Pd single atom on free-standing 1H-phase MoS2 monolayer with one Re dopant occupying one Mo site / r²SCAN+rVV10 (remark: not checked against measurements) / energy barrier for passing through the monolayer from the landing site 4.71 eV
one Na atom on free-standing monolayer h-BN with a single B vacancy / r²SCAN+rVV10 (remark: not checked against measurements; leaving the opening costs more) / energy barrier for passing through the monolayer from the landing site 3.16 eV
one lithium atom on an unsupported 1H-phase WSe2 monolayer with one selenium vacancy on the upper side / rev-vdW-DF2 on r²SCAN+rVV10 geometries (remark: not checked against measurements; the path crosses beside the opening) / through-layer migration barrier for an atom landing on the upper face, relative to its landing site 3.73 eV / activation energy for passing through the sheet from below, starting from the landing site 3.26 eV
Ru adatom on free-standing 1H-WSe2 monolayer with a W monovacancy / RPBE on r²SCAN+rVV10 geometries (remark: not checked against measurements; the saddle is unconfirmed; a trap on the path costs more to leave; from below, a trap on the path costs more to leave; leaving the opening costs more) / through-layer migration barrier for an atom landing on the upper face, relative to its landing site 0.38 eV / activation energy for passing through the sheet from below, starting from the landing site 0.38 eV